Within PET-OMat-S (machine-learned potential), tetragonal RhIrFe2Zr4 in P4/mmm, no. 123 is found to have a G_Hill of 47.46 GPa, a VRH Young's modulus of 129.3 GPa, an elastic stiffness c11 of 219.2 GPa, an elastic stiffness c12 of 131.1 GPa, an elastic stiffness c13 of 120.9 GPa and an elastic stiffness c33 of 228.9 GPa.

orthorhombic Sn2Ni3Sb in Cmcm, no. 63 was studied in PET-OMat-S (machine-learned potential), where its G_Hill equals 45.61 GPa, its VRH Young's modulus equals 120.7 GPa, its Poisson's ratio (Hill) equals 0.323, its longitudinal wave velocity of the polycrystalline aggregate equals 4.526 km s⁻¹, its polycrystalline shear wave velocity equals 2.314 km s⁻¹ and its Debye temperature from elastic wave velocities equals 297.9 K.

Within EAM (force field), tetragonal CuPtZr4 in I422, no. 97 is found to have a G_Hill of 20.92 GPa, a VRH Young's modulus of 59.29 GPa, an elastic stiffness c11 of 132.4 GPa, an elastic stiffness c12 of 126.3 GPa, an elastic stiffness c13 of 100.0 GPa and an elastic stiffness c33 of 158.5 GPa.

orthorhombic IrRuVSi3 in Pmm2, no. 25 was studied in MACE-MPA-0 (machine-learned potential), where its G_Hill equals 35.87 GPa, its VRH Young's modulus equals 100.8 GPa, its Poisson's ratio (Hill) equals 0.405, its longitudinal wave velocity of the polycrystalline aggregate equals 5.484 km s⁻¹, its polycrystalline shear wave velocity equals 2.192 km s⁻¹ and its Debye temperature from elastic wave velocities equals 294.1 K.

tetragonal Sc4BP2 in I4/mmm, no. 139 was studied in PET-OMAD-S (machine-learned potential), where its G_Hill equals 53.51 GPa, its VRH Young's modulus equals 133.6 GPa, its elastic stiffness c11 equals 192.8 GPa, its elastic stiffness c12 equals 11.61 GPa, its elastic stiffness c13 equals 40.64 GPa and its elastic stiffness c33 equals 234.5 GPa.

rhombohedral Gd4Rb3CsSe8 in R-3m, no. 166 was studied in r²SCAN, where its G_Hill equals 23.00 GPa, its VRH Young's modulus equals 57.36 GPa, its elastic stiffness c11 equals 72.39 GPa, its elastic stiffness c12 equals 20.07 GPa, its elastic stiffness c13 equals 22.01 GPa and its elastic stiffness c33 equals 67.00 GPa.

Within SevenNet-l3i5 (machine-learned potential), rhombohedral GaMn4Si3 in R3, no. 146 is found to have a G_Hill of 69.43 GPa, a VRH Young's modulus of 179.6 GPa, an elastic stiffness c11 of 249.8 GPa, an elastic stiffness c12 of 103.3 GPa, an elastic stiffness c13 of 96.70 GPa and an elastic stiffness c33 of 215.1 GPa.

rhombohedral CuAg in R-3m, no. 166 was studied in MACE-MPA-0 (machine-learned potential), where its G_Hill equals 34.65 GPa, its VRH Young's modulus equals 93.49 GPa, its elastic stiffness c11 equals 163.5 GPa, its elastic stiffness c12 equals 81.18 GPa, its elastic stiffness c13 equals 67.88 GPa and its elastic stiffness c33 equals 167.5 GPa.

Within MACE-MPA-0 (machine-learned potential), hexagonal SnU in P63/mmc, no. 194 is found to have a G_Hill of 31.79 GPa, a VRH Young's modulus of 84.09 GPa, a Poisson's ratio (Hill) of 0.323, a longitudinal wave velocity of the polycrystalline aggregate of 3.472 km s⁻¹, a polycrystalline shear wave velocity of 1.776 km s⁻¹ and a Debye temperature from elastic wave velocities of 191.9 K.

Within GGA-PBEsol, cubic PbSrGe2O6 in Fm-3m, no. 225 is found to have a G_Hill of 118.8 GPa, a VRH Young's modulus of 292.3 GPa, an elastic stiffness c11 of 297.7 GPa, an elastic stiffness c12 of 121.8 GPa, an elastic stiffness c44 of 145.3 GPa and a Poisson's ratio (Hill) of 0.230.

trigonal AlB2NSb2 in P3m1, no. 156 was studied in PET-MAD-S 1.6 (machine-learned potential), where its G_Hill equals 74.91 GPa, its VRH Young's modulus equals 183.2 GPa, its elastic stiffness c11 equals 224.3 GPa, its elastic stiffness c12 equals 61.65 GPa, its elastic stiffness c13 equals 39.93 GPa and its elastic stiffness c33 equals 259.9 GPa.

Within PET-OMAD-S (machine-learned potential), tetragonal Zn2WZr5 in I4/mmm, no. 139 is found to have a G_Hill of 19.81 GPa, a VRH Young's modulus of 55.95 GPa, an elastic stiffness c11 of 172.0 GPa, an elastic stiffness c12 of 68.53 GPa, an elastic stiffness c13 of 95.33 GPa and an elastic stiffness c33 of 111.5 GPa.

monoclinic NaSbO2 in C2/c, no. 15 was studied in MACE-MPA-0 (machine-learned potential), where its G_Hill equals 19.00 GPa, its VRH Young's modulus equals 48.65 GPa, its Poisson's ratio (Hill) equals 0.280, its longitudinal wave velocity of the polycrystalline aggregate equals 3.692 km s⁻¹, its polycrystalline shear wave velocity equals 2.040 km s⁻¹ and its Debye temperature from elastic wave velocities equals 268.2 K.

rhombohedral LaLi2RbCl6 in R-3, no. 148 was studied in GGA-PBEsol, where its G_Hill equals 7.15 GPa, its VRH Young's modulus equals 18.53 GPa, its elastic stiffness c11 equals 30.25 GPa, its elastic stiffness c12 equals 11.80 GPa and its elastic stiffness c13 equals 8.06 GPa.

monoclinic SnAlBa2P in P21/m, no. 11 was studied in r²SCAN, where its G_Hill equals 18.27 GPa, its VRH Young's modulus equals 45.92 GPa, its Poisson's ratio (Hill) equals 0.257, its longitudinal wave velocity of the polycrystalline aggregate equals 3.630 km s⁻¹ and its polycrystalline shear wave velocity equals 2.078 km s⁻¹.

Within PET-OMAD-S (machine-learned potential), Ca2C in Fm-3m is found to have a G_Hill of 28.77 GPa, a VRH Young's modulus of 73.72 GPa, an elastic stiffness c11 of 145.5 GPa, an elastic stiffness c12 of 11.38 GPa, an elastic stiffness c44 of 14.98 GPa and a Poisson's ratio (Hill) of 0.281.

In3BiO7 in Cmcm was studied in SevenNet-0 (machine-learned potential), where its G_Hill equals 46.66 GPa, its VRH Young's modulus equals 127.0 GPa, its Poisson's ratio (Hill) equals 0.360, its longitudinal wave velocity of the polycrystalline aggregate equals 5.345 km s⁻¹, its polycrystalline shear wave velocity equals 2.496 km s⁻¹ and its Debye temperature from elastic wave velocities equals 352.2 K.

Within PET-OMAD-S (machine-learned potential), hexagonal InK2 in P6/mmm, no. 191 is found to have a G_Hill of 5.88 GPa, a VRH Young's modulus of 14.80 GPa, an elastic stiffness c11 of 20.26 GPa, an elastic stiffness c12 of 8.89 GPa, an elastic stiffness c13 of 2.27 GPa and an elastic stiffness c33 of 24.83 GPa.

tetragonal CuCo4Sc5 in P4/mmm, no. 123 was studied in SevenNet-0 (machine-learned potential), where its G_Hill equals 33.15 GPa, its VRH Young's modulus equals 91.51 GPa, its elastic stiffness c11 equals 172.2 GPa, its elastic stiffness c12 equals 110.9 GPa, its elastic stiffness c13 equals 106.7 GPa and its elastic stiffness c33 equals 157.6 GPa.

Within HISS, cubic Cu7Nb in Fm-3m, no. 225 (remark: doubtful) is found to have a G_Hill of 43.07 GPa, a VRH Young's modulus of 115.6 GPa, an elastic stiffness c11 of 151.0 GPa, an elastic stiffness c12 of 107.1 GPa, an elastic stiffness c44 of 67.55 GPa and a Poisson's ratio (Hill) of 0.342.

Within PET-MAD-S 1.6 (machine-learned potential), orthorhombic AgRu5MoW in Amm2, no. 38 is found to have a G_Hill of 115.4 GPa, a VRH Young's modulus of 299.8 GPa, a Poisson's ratio (Hill) of 0.299, a longitudinal wave velocity of the polycrystalline aggregate of 5.571 km s⁻¹, a polycrystalline shear wave velocity of 2.983 km s⁻¹ and a Debye temperature from elastic wave velocities of 408.7 K.

Within MACE-MPA-0 (machine-learned potential), triclinic Bi4Rh3CoP4 in P1, no. 1 is found to have a G_Hill of 40.88 GPa, a VRH Young's modulus of 107.5 GPa, a Poisson's ratio (Hill) of 0.315, a longitudinal wave velocity of the polycrystalline aggregate of 4.033 km s⁻¹, a polycrystalline shear wave velocity of 2.095 km s⁻¹ and a Debye temperature from elastic wave velocities of 258.4 K.

Within EAM (force field), trigonal Al3Cu10Ni in P3m1, no. 156 is found to have a G_Hill of 22.26 GPa, a VRH Young's modulus of 61.32 GPa, an elastic stiffness c11 of 110.0 GPa, an elastic stiffness c12 of 77.51 GPa, an elastic stiffness c13 of 52.85 GPa and an elastic stiffness c33 of 165.7 GPa.

Sr4PbSe5 in I4/mmm was studied in SevenNet-l3i5 (machine-learned potential), where its G_Hill equals 20.76 GPa, its VRH Young's modulus equals 53.37 GPa, its elastic stiffness c11 equals 68.44 GPa, its elastic stiffness c12 equals 38.08 GPa, its elastic stiffness c13 equals 18.30 GPa and its elastic stiffness c33 equals 86.92 GPa.